Computed values

- 3C-SiC, B_i center, minimum-energy geometry along the jump path: DFT-HSE06 (remark: not checked against measurements) relaxation volume (charge +3, Fermi level at the valence band top) 1.3 Å³, relaxation volume (charge +3, Fermi level at the conduction band bottom) 0.1 Å³
- InGaZnO4 (P2/m, monoclinic), Ag_Ga center, cation-ordered cell, minimum-energy defect configuration for every charge state: DFT-HSE06 (remark: not checked against measurements) relaxation volume (charge 0) 6.6 Å³, slope of the formation energy with tensile biaxial strain in the (001) plane (charge 0) -161 meV/%, slope of the formation energy with tensile strain under uniaxial stress along [100] (charge 0) -46 meV/%
- wurtzite AlN (P63mc), interstitial Al, in its lowest form at each charge: DFT-r2SCAN (remark: not checked against measurements) relaxation volume (charge +1, Fermi level at the valence band top) 18.0 Å³, relaxation volume (charge +1, Fermi level at the conduction band bottom) 24.8 Å³, slope of the formation energy with tensile biaxial strain in the (001) plane (charge +1, Fermi level at the valence band top) -1 meV/%, slope of the formation energy with tensile strain under uniaxial stress along [100] (charge +1, Fermi level at the valence band top, minimum over orientations) -47 meV/%, slope of the formation energy with tensile strain under uniaxial stress along [100] (charge +1, Fermi level at the valence band top, maximum over orientations) 23 meV/%
- hexagonal GeO2, Hf_Ge center, lowest-energy structure taken separately for each charge: HSEsol (remark: not checked against measurements) relaxation volume (charge 0) 18.6 Å³, slope of the formation energy with tensile biaxial strain in the (001) plane (charge 0) -64 meV/%, slope of the formation energy with tensile strain under uniaxial stress along [100] (charge 0, minimum over orientations) -39 meV/%, slope of the formation energy with tensile strain under uniaxial stress along [100] (charge 0, maximum over orientations) 10 meV/%